Computed values

crystal; case; method; remark; energy of the substitutional Al above the most stable state of Al there [eV]; energy of the pair of substitutional Al and a vacancy on Cu sites above the most stable state of Al there [eV]
in-plane Al diffusion along the coincidence interface between Cu(111) and Si-terminated 3C-SiC(111); matched at 13:9 surface cells, rotated by 13.9°, SiC strained by -1.4% and -1.4%; RPBE; "the same calculation in r2SCAN missed its lab check; an idealized interface"; 0.00; 0.83